Simulation summary

[B3LYP-D4/C-PCM] reaction intermediate for aqueous-phase cleavage of Hf-O in HfF₃-OHf(OH)₃ by HF together with H₃O⁺, as a cluster model of HfO₂, 3 further explicit waters, etchant at 1 mol/L, its parts already together, a path on which the metal first binds the new group; at this point: with the bond whole and a new group other than water on the metal: Hf–O_LG distance (LG: leaving group) = 2.177 Å